the reaction WO2Cl2(g) + 3/2 Si2H6(g) → W(s) + SiCl2(g) + 2 SiO(g) + 9/2 H2(g) was studied in CCSD(T) with measured sublimation enthalpies, where its reaction enthalpy ΔH at T = 298 K equals 2.68 eV.

the reaction Pt(CH3)3Cp(g) + 8 H2O(g) → Pt(s) + 8 CO(g) + 15 H2(g) was studied in CCSD(T) with measured sublimation enthalpies, where its reaction enthalpy ΔH at T = 298 K equals 8.47 eV.